First-principles data

Ag2Ca [Imma, No. 74] ((100) surface orientation, in-plane transport direction orthogonal to [010], no grain boundaries, purely diffuse surface scattering) was studied in r2SCAN + a Boltzmann size-effect model (remark: not checked against measurements; its bulk resistivity comes from a calculation that missed its lab check), where its thin-film resistivity at 295 K (5 nm thick) equals 21.3 μΩ cm, its thin-film resistivity at 295 K (10 nm thick) equals 15.5 μΩ cm and its thin-film resistivity at 295 K (20 nm thick) equals 12.0 μΩ cm.